Calculated properties

Task: estimate the PET-OMat, harmonic, on a structure that the potential relaxed and DFT didn't result for Cu2W5V3 (P4/nmm).
Answer: lowest Γ-point optical phonon frequency from a machine-learned potential (negative if imaginary) 6 cm^-1, highest Γ-point phonon frequency without LO-TO splitting (machine-learning potential) 303 cm^-1, lowest cell-doubling zone-boundary phonon frequency (MLIP, imaginary modes shown as negative) -61 cm^-1, imaginary soft-mode frequency from an ML potential (most negative value, 0 if none) -61 cm^-1 and MLIP maximum phonon frequency 306 cm^-1